First-principles data

Calculations on the gas-phase reaction AlH2(SMe) → AlH + MeSH with PBE0-D3(BJ) (remark: not checked against measurements) yield a reaction enthalpy change, ΔH_rxn (298 K) of 229.1 kJ mol⁻¹ and a reaction entropy at 298 K and 1 bar of 133 J/(mol K). With DFT (r2SCAN), we obtain for an In atom (with a share of the trapped electrons; neighbours O at 2.06, 2.13, 2.29 and 2.40 Å; nearest metal In at 2.76 Å; 2.03 Å from the defect) at an O vacancy (charge 0; the missing O was bonded to 4 In; nearest metals In at 2.0 Å, In at 2.1 Å, In at 2.5 Å, In at 2.5 Å and Ga at 3.5 Å) in amorphous InGaZnO4 of low density (5.53 g/cm³) (remark: a learned potential made the glass) an excess s-electron population in the atomic sphere over that of the same atom in the absence of the defect of 0.11. With DFT (r2SCAN), we obtain for Sc substituting for C (Sc_C) in 3C-silicon carbide (space group F-43m, cubic) a distance between Sc and its nearest neighbor Si in the +4 charge state of 2.37 Å, an off-centre displacement of the Sc atom at charge +4 of 1.08 Å, a distance between Sc and its nearest neighbor Si in the +3 charge state of 2.35 Å, an off-centre displacement of the Sc atom at charge +3 of 1.08 Å, a distance between Sc and its nearest neighbor C in the +2 charge state of 2.19 Å and an off-centre displacement of the Sc atom at charge +2 of 1.21 Å. With CCSD(T)//ωB97X-D3(BJ), we obtain for the gas-phase dissociative electron attachment e⁻ + ZnCl(NMe2) → Zn(NMe2) + Cl⁻ (remark: not checked against measurements) a 0 K thermochemical threshold energy of 1.15 eV. With DFT (PBEsol), we obtain for vacancies created by randomly removing Si atoms in trivanadium silicide (V3Si) (space group Pm-3n, cubic) (Si-site fraction 25%, overall site fraction 6.2/100) (remark: many defects may have changed form on relaxing) a typical dNN(Si–Si) of 3.92 Å, a typical nearest-neighbor distance from Si to V of 2.53 Å and a typical dNN(V–V) of 2.30 Å. Calculations on Nb4O5 (space group P42/nmc, tetragonal) with r²SCAN+rVV10//rev-vdW-DF2 (remark: open d shells are described poorly without a U; on a k-mesh that can miss the band edges) yield a calculated Eg of 0.26 eV. With PBE0-D3(BJ)//ωB97X-D3(BJ), we obtain for the gas-phase dissociative ionization e⁻ + SbH2Et → SbHEt + H⁺ + 2 e⁻ (remark: not checked against measurements) a 0 K thermochemical threshold energy of 16.36 eV. With r²SCAN + Kubo-Greenwood on PBEsol geometries, we obtain for randomly located oxygen interstitial defects (O_i) in titanium aluminide (TiAl) (space group P4/mmm, tetragonal) (mean over directions with stationary atoms, 2.9 defects for every 100 sites of the host lattice) (remark: not checked against measurements) an electrical resistivity in the T → 0 limit of 38.8 μΩ·cm and a residual electrical resistivity normalized by defect concentration of 13 μΩ cm per % of sites. With harmonic transition-state theory on RPBE//rev-vdW-DF2, we obtain for the reaction SiCl4* → SiCl3* + Cl* on Co(0001) (remark: DFT didn't follow the whole path; the reactant is unbound in this method, so this means little) a log10 of the forward rate constant in s⁻¹ at 200 °C of 1.5, a log10 of the forward rate constant in s⁻¹ at 300 °C of 3.4 and a log10 of the forward rate constant in s⁻¹ at 400 °C of 4.8. Calculations on zinc blende AlN with B on 20.8% of the cation sites (stress-free, one quasi-random Al38B10N48 cell) with DFT (LDA) (remark: not checked against measurements) yield a unit-cell parameter a of 4.191 Å. Calculations on interstitial C in zinc-blende GaSb (space group F-43m) with r²SCAN+rVV10 (remark: the spin is unsure; a lower state may be missing) yield an unpaired-spin count for q = +1 of 1, an unpaired-spin count for q = 0 of 0.0, an unpaired-spin count for q = -1 of 1, a m_loc(C), q = +1, PAW-sphere projection of 0.40 Bohr magnetons and a m_loc(C), q = -1, PAW-sphere projection of 0.10 Bohr magnetons. With rev-vdW-DF2, we obtain for the reaction cyclo[CH(SiH3)CHCHCHCH]* → cyclo[CH(SiH2)CHCHCHCH]* + H* on Si/Ti-terminated C54-TiSi2(131) (axes a < b < c) a silicon-hydrogen distance in the activated complex (bond being broken) of 2.02 Å, a transition-state imaginary-mode wavenumber with immobile slab atoms, sign dropped of 454 cm^-1, a q_ads(TS), net Bader charge of -1.70 e and a zero-point energy correction to the forward activation energy of -0.07 eV. Calculations on a Hf atom (in C2H7HfO3; bonded to 3 O, and to 2 O of the surface) of the adsorbed product of the step O-Hf(OMe)3* + H2O → O-Hf(OH)(OMe)2* + MeOH (earlier: Hf(OMe)4 monomer binds at O-H and loses OMe as MeOH) on hydroxylated α-cristobalite SiO2(101) (single silanols, 4.9 OH/nm²) (coverage 0.61 × 10¹⁴ cm⁻²) with HSE06 ΔSCF on r²SCAN+rVV10 geometries (remark: its lab check passed, but had no case like this; its calibration, in a metal, may not carry over; the product may have lower forms; less sure for a transition metal in a compound) yield a BE(Hf 4f7/2) relative to E_vac of the surface prior to adsorption (single-line experimental calibration) of 22.42 eV. Calculations on an Al atom (bonded to 3 C, and to O of the surface) of intact adsorbed AlEt3 on amorphous Al2O3 with 7.2 OH per nm² (coverage 0.90 per nm²) with r²SCAN ΔSCF on r²SCAN+rVV10 geometries (remark: not checked against measurements; one small patch, and a learned potential made the glass; the surface is metastable, as it has a lower form) yield an Al 2p3/2 core-level shift relative to Al bonded to 3 C in gas-phase AlEt3 of -2.03 eV, an initial-state part of the Al 2p3/2 shift (relative to Al bonded to 3 C in gaseous AlEt3) of -1.13 eV and a final-state (screening) part of the Al 2p3/2 shift (relative to Al bonded to 3 C in gaseous AlEt3) of -0.90 eV. Experiment gives Ga2O3 (β, C2/m) a defect level below the conduction band of 30 meV (for Ge, donor, low donor concentration limit, approximate, temperature-dependent Hall effect) and a defect level below the conduction band of 30 meV (for Ge, shallow donor, temperature-dependent Hall effect). Calculations on Ge substituting for Ga (Ge_Ga) in β-gallium(III) oxide (space group C2/m, monoclinic) (at the 4i position with 4 O nearest neighbours at 1.85 Å on average) with r²SCAN with HSE06 band edges + a hydrogenic model with r²SCAN's band mass (remark: the host's gap may be too narrow; this method missed its lab check) yield a (1+/0) charge transition level above the VBM of 4.17 eV and a (1+/0) charge transition level below the CBM of 0.03 eV. Calculations on polar orthorhombic (Pca2_1) Hf0.5Zr0.5O2, Al on 3.12% of cation sites, Ga on 3.12% of cation sites, compensating O vacancies on 1.56% of O sites (cell and ions relaxed to zero stress, single Hf15Zr15AlGaO63 SQS cell, single-domain state, 1 along the long axis, 3 along P measured from the fluorite phase) with r²SCAN+rVV10 (remark: not checked against measurements) yield an elastic constant C44 of 70 GPa, an elastic constant C55 of 63 GPa and an elastic constant C66 of 102 GPa. Calculations on Zn on Si's site in Si2N2O (space group Cmc21) (charge +1, spin 3/2, about C1 symmetry, nucleus: N with 2 Si at 1.74 to 1.75 Å and 1 Zn at 1.92 Å, 3.02 Å from the atom with the most spin) with hybrid DFT (HSE06) (remark: not fully relaxed) yield an isotropic hyperfine parameter A_iso of ¹⁴N of 8.64 MHz, a ¹⁴N dipolar HFCC A_dip (A∥ = A_iso + 2A_dip) of 12.4 MHz, an e²Qq/h (¹⁴N) of 4.84 MHz, a quadrupole asymmetry parameter of 0.36, a local spin population from Voronoi analysis of 0.796 electrons and a s contribution to the site's PAW-sphere spin magnetisation of 0.019 electrons. Calculations on initially bare wurtzite ZnO(10-10), after adsorbing 1.5 H per nm² (1.34 nm² cell) with RPBE//r²SCAN+rVV10 yield an E_vac(modified) − E_vac(unmodified), each relative to the potential deep in the slab of 0.12 eV. With hybrid DFT (HSE06), we obtain for C on Si's site next to C on Si's site in β-Si3N4 (space group P63/m) (charge +1, spin 1/2, about Cs symmetry, nucleus: Si with 4 N at 1.73 to 1.79 Å, 1.79 Å from the atom with the most spin) a local spin population from Voronoi analysis of 0.005 electrons, a s contribution to the site's PAW-sphere spin magnetisation of -0.004 electrons, a p-projected spin magnetization within the atom's PAW sphere of -0.007 electrons and an atomic d spin population ρd (PAW sphere) of 0.007 electrons. With LC-ωPBE-D3(BJ)/SMD//B3LYP-D4, we obtain for B–O bond breaking by H2PO4⁻(aq) in the B(OH)2-OSi(OH)3 cluster model of borosilicate glass (3 additional explicit waters, etchant concentration 1 mol/L, associative mechanism, alternative to the lowest-energy path located) (remark: this method missed its lab check) a ΔG‡ at 25 °C (maximum rise in G from the reactants or any prior minimum) of 41.5 kJ mol⁻¹. Calculations on NbIr (space group Pmma) (r2SCAN structure, axes b < c < a) with hybrid DFT (HSE06) yield a G/A (ballistic) across (001) of 0.772 ×10¹⁵ S/m², a G/A (ballistic) across (100) of 0.660 ×10¹⁵ S/m², a G/A (ballistic) across (010) of 0.941 ×10¹⁵ S/m², a G/A (ballistic) across (110) of 0.950 ×10¹⁵ S/m², a G/A (ballistic) across (101) of 0.782 ×10¹⁵ S/m² and a G/A (ballistic) across (011) of 0.971 ×10¹⁵ S/m². Calculations on the reactant complex of the gas-phase protolysis Pt(CH3)2(cod) + HCl → Pt(CH3)(cod)Cl + CH4 (singlet; cod: 1,5-cyclooctadiene) with ωB97X-D3(BJ) yield a H-C bond distance (bond that forms during the reaction) of 2.62 Å and a H-C Mayer bond order (bond formed by the reaction) of 0.00. Calculations on interstitial Ta in monoclinic HfO2 (space group P21/c) (in the lowest form on its migration path) with DFT (r2SCAN) (remark: a rival form or path lies close; not checked against measurements) yield a V_rel (q = +2, EF = VBM) of 15.2 Å^3 and a relaxation volume at charge +2, Fermi level at the bottom of the conduction band of 17.0 Å^3. Calculations on an interstitial tungsten atom inside an isolated WSe2 monolayer (2H polytype) with both in-plane lattice constants expanded by 2% with hybrid DFT (HSE06) (remark: the same atoms are lower as another defect; such sites, shapes and spins missed their lab check) yield a net magnetic moment from spin at q = +1 of 1 Bohr magnetons, a net magnetic moment from spin at q = 0 of 0.0 Bohr magnetons and a net magnetic moment from spin at q = -1 of 1 Bohr magnetons.